Simulation summary

At the revPBE level, Cl substituting for O (4-fold site) in hexagonal La₂O₃ (space group P-3m1) (1 out of 18) shows a calculated width of the largest electronic gap close to EF of 3.655 eV and a calculated occupied-unoccupied gap of 0.000 eV. Experimentally, undoped La2O3 (P-3m1) has a band gap of 6.0 eV (indirect, approximate).
According to PBEsol, Hf₃Ti₃N₄O₆ (space group Amm2) has a calculated width of the largest electronic gap close to EF of 1.954 eV and a calculated occupied-unoccupied gap of 1.954 eV.